Calculated properties

wurtzite CdSe, point defect Mn_Cd; r²SCAN+rVV10; unpaired electron count at charge 0: 5; on-site magnetic moment of Mn in the 0 charge state, integrated over the PAW sphere: 4.37 Bohr magnetons
rhombohedral Bi2Se3 (R-3m), Re on Bi's site; r²SCAN+rVV10 (remark: the spin is unsure); unpaired electron count at charge +2: 2; unpaired electron count at charge +1: 3; on-site magnetic moment of Re in the +2 charge state, integrated over the PAW sphere: 1.73 Bohr magnetons; on-site magnetic moment of Re in the +1 charge state, integrated over the PAW sphere: 2.25 Bohr magnetons
Dy2O3 (No. 206), point defect Ar_i; DFT (r2SCAN) (remark: the spin is unsure; a lower state may be missing; 4f moments left out); unpaired electron count at charge 0: 0.0; unpaired electron count at charge -1: 1; on-site magnetic moment of Ar in the -1 charge state, integrated over the PAW sphere: 0.00 Bohr magnetons
Al4Sb3As (P-43m), Fe on Al's site, an ordered alloy; r²SCAN+rVV10; unpaired electron count at charge 0: 5; unpaired electron count at charge -1: 4; on-site magnetic moment of Fe in the 0 charge state, integrated over the PAW sphere: 3.55 Bohr magnetons; on-site magnetic moment of Fe in the -1 charge state, integrated over the PAW sphere: 3.29 Bohr magnetons